{"formula": "amorphous Ga2O3", "case": "O atom (bonded to 3 Ga; 3.68 Å from the defect) (the lower in coupling of 2 such) at an O vacancy (charge 0; the missing O was bonded to 4 Ga; nearest metals Ga at 2.0 Å, Ga at 2.1 Å, Ga at 2.3 Å, Ga at 2.3 Å and Ga at 3.1 Å)", "xc": "LAK on r2SCAN geometries", "remark": "such values missed their lab check; a learned potential made the glass", "quadrupole coupling C_Q of ¹⁷O [MHz]": 4.73}
{"formula": "wurtzite ZnO", "sg": "P6₃mc", "case": "substitutional Ag on the Zn site adjacent to substitutional N on the O site, charge +3, spin 1/2, about Cs symmetry, nucleus: Zn with 3 O at 1.89 to 1.90 Å, 2.55 Å from the atom with the most spin", "xc": "PBEsol on HSE06 geometries", "remark": "the isotropic part lacks core polarization", "isotropic ⁶⁷Zn hyperfine coupling a [MHz]": -0.64, "axial ⁶⁷Zn hyperfine coupling b (A∥ = a + 2b) [MHz]": 0.26}
{"formula": "Ta", "sg": "P4₂/mnm", "case": "S interstitial, most favorable position, S 7-fold coordinated by Ta", "xc": "DFT (r2SCAN)", "vibrational energy ħω of S in the fixed host (lowest of three modes) [meV]": 36, "vibrational energy ħω of S in the fixed host (middle of three modes) [meV]": 37, "vibrational energy ħω of S in the fixed host (highest of three modes) [meV]": 70}
{"formula": "amorphous In-Ga-Zn oxide (In:Ga:Zn = 1:1:2)", "case": "O atom (bonded to 1 In, 1 Ga and 1 Zn at 1.82 to 2.06 Å), defect-free, quenched sample 7", "xc": "r2SCAN with semicore states", "remark": "such values missed their lab check; a learned potential made the glass", "quadrupole coupling C_Q of ¹⁷O [MHz]": 4.99}
{"formula": "pristine monoclinic HfO₂(001)", "case": "surface O atom (bonded to 2 Hf, and to Si of the adsorbate; 0.1 Å below the adsorbate-free surface's top heavy atom; one of 2 alike) beside reacted trisilylamine (split into H8NSi3 (on Hf and O) and H (on Hf)), 0.95 nm⁻² coverage", "xc": "PBEsol ΔSCF on r2SCAN+rVV10 geometries", "remark": "its lab check passed, but had no case like this; the surface is metastable, as it has a lower form; other products may be lower", "core-level O 1s binding energy (from the vacuum level of the adsorbate-free surface, calibrated to one measured line) [eV]": 536.63, "core-level O 1s binding-energy shift (relative to the substrate's own line) [eV]": 0.45}
{"formula": "amorphous GaZnO_x (Ga/Zn = 1/1)", "case": "O atom (bonded to 1 Ga and 2 Zn; 3.08 Å from the defect) at interstitial H (charge -1; as H on metal; nearest metals Zn at 1.7 Å, Zn at 1.7 Å, Zn at 3.2 Å, Ga at 3.3 Å and Ga at 3.3 Å)", "xc": "HSE06 on r2SCAN geometries", "remark": "such values missed their lab check; a learned potential made the glass; usually not the lowest form at this charge", "quadrupole coupling C_Q of ¹⁷O [MHz]": 5.37}
{"formula": "Ga3AlP4", "sg": "P-43m", "case": "B on P's site, an ordered alloy", "xc": "r2SCAN with HSE06 band edges", "remark": "a further charge may be stable", "highest stable charge [e]": 0.00, "lowest stable charge [e]": -2}
{"formula": "O vacancy near the o-HfO₂(100)/a-SiO₂ interface", "case": "3.3 Å from interface 2 in a-SiO₂, coordinated by 2 Si", "xc": "hybrid DFT (HSE06)", "remark": "one site in one model; a metastable level; this method missed its lab check; includes rebonding", "vertical level above valence band of orthorhombic HfO2 (charge +2 to +1) [eV]": 5.10, "relaxation energy after the vertical transition (charge +2 to +1) [eV]": 2.88, "mass-weighted displacement ΔQ between the charge states (+2/+1) [amu^½ Å]": 11.5}
{"formula": "zinc-blende InP", "case": "substitutional C on the P site adjacent to substitutional Si on the In site, charge 0, C3v symmetry, local vibrational mode: the 6th highest of 6 found about its light atoms, 2-fold degenerate, in a phonon gap", "xc": "DFT (r2SCAN)", "remark": "its lab check passed, but had no case like this; further local modes may be missing", "isotope shift of the harmonic wavenumber (³⁰Si in place of ²⁸Si at the defect's Si) [cm-1]": -2.2}
{"formula": "bare monoclinic ZrO₂(-111) substrate", "case": "ordered monolayer of the phosphonic acid C12H11O3P (R-PO(OH)2 → RPO3H* + H*, R = biphenyl-4-yl, H* on a surface anion)", "xc": "r2SCAN+rVV10 on rev-vdW-DF2 geometries", "remark": "this kind of calculation missed its lab check; at one density or more, a proton has passed between the heads, so the equation gives their average form; at one density or more, protons moved, so the layer isn't quite the equation's product", "packing density with the lowest energy per molecule (out of 2.25 and 4.51) [molecules/nm²]": 2.25}
{"formula": "elementary step CH₃CH₂I* → C₂H₅* + I* on Cl-covered Mo(110) with 8.9 preadsorbed Cl atoms per nm²", "case": "in-plane cell area 1.12 nm²", "xc": "r2SCAN+rVV10//rev-vdW-DF2", "remark": "the same calculation in rev-vdW-DF2 missed its lab check on clean surfaces' barriers; the barrier may be too high, as the path starts above the reactants' lowest state; the saddle is mainly another motion than the bond's breaking; it binds differently on the clean surface", "energy of the transition state less that on the clean surface, both relative to the gas [eV]": 2.21}
{"formula": "bixbyite Y₂O₃", "case": "substitutional Mn on the Y site, yttrium site having 6 oxygen neighbours, mean distance 2.28 Å, excess of spin-up over spin-down worth 3 μB at charge +1 and 4 μB at charge 0", "xc": "hybrid DFT (HSE06)", "remark": "such values missed their lab check", "emission width at 0 K (electron capture at charge +1) [eV]": 0.59}
{"formula": "aqueous [Pd(C₂O₄)₂]²⁻ ion", "case": "square planar, singlet, ligand bound by 4 carboxyl O; ligand, in any protonation state: oxalate", "xc": "B3LYP-D4/C-PCM with 12 explicit outer waters", "mean bond length from Pd to the ligand's carboxyl O [Å]": 2.022, "number of hydrogen bonds donated to the outer waters": 0.00, "number of hydrogen bonds accepted from the outer waters": 9}
{"formula": "amorphous InGaZnO₄ surface model (OH coverage = 6.9 nm⁻²)", "case": "band of the bend of OH bonded to Ga (the lower in wavenumber of 2 such; one mode per cell) at the reacting site before the step O-H* + O-AlMe2* → (O)2AlMe* + CH4 (earlier: AlMe3 monomer binds at O-H and loses Me as CH4), in-plane cell area of 1.2 nm²", "xc": "DFT (PBEsol)", "remark": "not checked against measurements; one small patch, and a learned potential made the glass", "infrared intensity (per cell, field normal to the surface) [km/mol]": 22}
{"formula": "amorphous InZnO_x (In/Zn = 5/1)", "case": "O atom (neighbours Zn at 1.95 Å (which has 4 O), In at 2.16 Å (5 O), In at 2.17 Å (6 O), In at 2.47 Å (5 O)), no defects, quench #5, broadening = 1 eV, energy calibrated to expt. ZnO peak", "xc": "r2SCAN with a full core hole", "remark": "such values missed their lab check; a learned potential made the glass", "onset of the O K-edge absorption (where the cross-section reaches 0.25 Mb) [eV]": 531.71, "centroid of the O K-edge absorption (over 528 to 548 eV) [eV]": 538.24, "peak energy of the O K-edge absorption (1st of 3 peaks) [eV]": 534.1, "peak energy of the O K-edge absorption (2nd of 3 peaks) [eV]": 538.5, "peak energy of the O K-edge absorption (3rd of 3 peaks) [eV]": 546.7}
{"formula": "AlN (000-1) surface, H-covered", "case": "reaction AlCH3(g) + H* → AlH(CH3)* (insertion in a surface bond) at a surface N atom, H atop 3 of 4 outermost atoms, 1.00 nm² lateral cell", "xc": "r2SCAN+rVV10", "remark": "not checked against measurements", "adsorption energy before reaction (negative if bound) [eV]": -1.69, "reaction energy (from the separated reactants to the product) [eV]": -3.05}